First-principles data

DFT-r2SCAN run on Co5Si in P4/mmm, (110) surface, 3.6 Å film finished: magnetic moment = 1.4 Bohr magnetons per atom